Calculated properties

[HSE06 hybrid DFT] Sn2Pb2S3Se [P4mm]: a-axis length = 4.203 angstrom, cell length c = 12.08 angstrom, ρ_calc = 6.437 g/cm3, mean NN distance = 2.785 angstrom, separation of the closest pair of atoms = 2.701 angstrom
[r2SCAN meta-GGA] In9Ag3Ni2Pd [P3m1], substitutional Zn impurity at the Ag site (site 3 of 3), 1 of 9 replaced: a-axis length = 4.614 angstrom, cell length c = 16.54 angstrom, mean distance between the dopant and its 11 nearest neighbours = 2.899 angstrom, change in cell volume per atom = -0.135 %
[r2SCAN meta-GGA] Ga3As2Sb [P-4m2], Ge substituting for Sb, 1 in 4: a-axis length = 4.069 angstrom, cell length c = 17.58 angstrom, mean distance between the dopant and its 4 nearest neighbours = 2.459 angstrom, change in cell volume per atom = -1.953 %
[HSE06 hybrid DFT] LuKO2 [P63/mmc]: a-axis length = 3.383 angstrom, cell length c = 12.41 angstrom, ρ_calc = 6.646 g/cm3, mean NN distance = 2.388 angstrom, separation of the closest pair of atoms = 2.261 angstrom
[r2SCAN meta-GGA] Ti10Si7 [P-31m], substitutional As impurity at the Si site (12-fold site), 1 of 14 replaced: a-axis length = 7.559 angstrom, cell length c = 5.220 angstrom, mean distance between the dopant and its 12 nearest neighbours = 2.808 angstrom, change in cell volume per atom = 0.125 %
[r2SCAN meta-GGA] BiScSr2O6 [P21/c], substitutional Ca impurity at the Sc site, 1 of 4 replaced: a-axis length = 5.818 angstrom, unit cell dimension b = 5.881 angstrom, cell length c = 10.11 angstrom, mean distance between the dopant and its 6 nearest neighbours = 2.242 angstrom, change in cell volume per atom = 2.268 %
[r2SCAN meta-GGA] Ir5Mo [C2/m]: a-axis length = 8.651 angstrom, unit cell dimension b = 3.853 angstrom, cell length c = 5.454 angstrom, ρ_calc = 20.37 g/cm3, mean NN distance = 2.695 angstrom, β (conventional cell) = 108.5 degrees
[HSE06 hybrid DFT] Cs3H2F [Immm]: a-axis length = 4.420 angstrom, unit cell dimension b = 6.271 angstrom, cell length c = 13.32 angstrom, ρ_calc = 3.774 g/cm3, mean NN distance = 3.097 angstrom, average distance d_avg from Cs to the 6 nearest atoms = 3.135 angstrom
[r2SCAN meta-GGA] InHf4N [P2/m], substitutional Sn impurity at the Hf site (site 3 of 5), dopant: Sn, 6.25%: a-axis length = 5.447 angstrom, unit cell dimension b = 3.232 angstrom, cell length c = 12.92 angstrom, mean distance between the dopant and its 12 nearest neighbours = 3.177 angstrom, change in cell volume per atom = 0.385 %
[r2SCAN meta-GGA] NbMoSe4, sheet: a-axis length = 3.413 angstrom, unit cell dimension b = 5.910 angstrom, distance between the outermost atomic planes = 3.341 angstrom
[r2SCAN meta-GGA] NiAl2 [I4/mmm], In substituting for Al (10-fold site), 1 in 20: a-axis length = 4.017 angstrom, cell length c = 11.25 angstrom, mean distance between the dopant and its 10 nearest neighbours = 2.760 angstrom, change in cell volume per atom = 1.593 %
[r2SCAN meta-GGA] rhombohedral perovskite lanthanum aluminate, substitutional Ru impurity at the Al site, dopant: Ru, 12.5%: a-axis length = 5.420 angstrom, cell length c = 13.13 angstrom, mean distance between the dopant and its 6 nearest neighbours = 2.019 angstrom, change in cell volume per atom = 2.100 %
[r2SCAN meta-GGA] PtCu4Ca2Ge3 [C222], substitutional As impurity at the Ge site (4-fold site), 1 of 9 replaced: a-axis length = 5.816 angstrom, unit cell dimension b = 5.822 angstrom, cell length c = 10.16 angstrom, mean distance between the dopant and its 4 nearest neighbours = 2.485 angstrom, change in cell volume per atom = 0.327 %
[r2SCAN meta-GGA] ε-tantalum nitride [P-62m], substitutional Cr impurity at the Ta site (6-fold site), dopant: Cr, 16.7%: a-axis length = 5.171 angstrom, cell length c = 2.877 angstrom, change in cell volume per atom = -2.248 %
[r2SCAN meta-GGA] Ba2CuSn3 [Fmmm]: a-axis length = 9.392 angstrom, unit cell dimension b = 10.28 angstrom, cell length c = 16.30 angstrom
[r2SCAN meta-GGA] In3Ga2As2Sb3 [I-4m2]: a-axis length = 4.389 angstrom, cell length c = 31.09 angstrom, ρ_calc = 5.541 g/cm3, mean NN distance = 2.657 angstrom, separation of the closest pair of atoms = 2.553 angstrom